Calculated properties

With EAM (force field), we obtain for monoclinic intermetallic Co2NiCu in Cm an incompressibility of 165 GPa. Calculations on Cs2PbSnI6 in P4/m with PET-OMAD-S (machine-learned potential) (remark: without LO-TO splitting) yield a highest phonon wavenumber at q = 0 (without LO–TO splitting) of 109 1/cm. With DFT-PBE, we obtain for tetragonal WGeSi in I4mm (+1% biaxial strain in the (001) plane) an out-of-plane strain ε⊥ for the (001) orientation of -0.406 %. With MACE-MPA-0 (machine-learned potential), we obtain for tetragonal Ag2PbGeSe4 in I-4 (remark: without LO-TO splitting) a highest phonon wavenumber at q = 0 (without LO–TO splitting) of 212 1/cm.